{"formula": "clean Ge(100)-p(2×2) surface with asymmetric dimers", "case": "surface Ge atom (bonded to H and 3 Ge; 0.4 Å below the adsorbate-free surface's top heavy atom) beside reacted HCl (split into Cl (on Ge) and H (on Ge)), coverage 0.78 per nm²", "xc": "HSE06 ΔSCF on r2SCAN+rVV10 geometries", "remark": "a 3p hole stands in for the 3d one; other products may be lower", "Ge 3d5/2 binding energy (referenced to the vacuum level of the adsorbate-free surface, calibrated to one measured line) [eV]": 34.04, "Ge 3d5/2 binding energy shift relative to the substrate peak [eV]": 0.22}